CoRh$_2$Se$_4$ (#12)
functional: r²SCAN
mass per unit volume: 7.41 g cm⁻³
decomposition energy (negative if stable): 34 meV atom⁻¹
cohesive energy: 4.11 eV per atom
DOS at E$_F$: 0.02 per eV per atom

AgGaI$_4$ (#82)
functional: r²SCAN+rVV10
mass per unit volume: 4.95 g cm⁻³
decomposition energy (negative if stable): -27 meV atom⁻¹
cohesive energy: 2.48 eV per atom